Crystal & Symmetry & System & experiment & Method & Remark & Result \\
\hline
CaBi2SnO6 & R3 & +1% uniaxial strain along [11-20], other dimensions held & - & DFT-PBEsol & - & energy relative to the unstrained cell 0.740 meV/atom; uniaxial stress, positive in tension 1.607 GPa \\
BaBiO₆Sb & P312 & - & - & rSCAN & doubtful: it includes the strain energy of another functional's geometry & energy of mixing from BaSb2O6 and BaBi2O6 in the P-31m structure 3.968 meV/atom \\
InTi₂Zn & P4/mmm & - & - & HSEsol & - & density of states within about 0.2 eV of the Fermi level 0.827 states/eV per atom; mean Fermi velocity 2.975 10⁵ m/s \\
MoS₈Sn₂Zr & C2/m & - & - & HSE12s+SOC & - & volume 23 Å³/atom \\
Cl₆PtS₂ & P-1 & at p = 8 GPa & - & rVV10 & without LO-TO splitting & highest zone-center phonon frequency 463 cm-1 \\
Mg2SiO4 & Fd-3m & - & Mg2SiO4 (forsterite, olivine, Pnma): band gap 8.8 eV (approximate) & rSCAN & - & calculated band gap 6.0 eV \\
Si5Se7 & C2/m & - & - & DFT-PBEsol & - & bulk modulus 35 GPa \\
AgAuSn & P4/nmm & - & - & DFT-HSE06 & - & volume 20 Å³/atom \\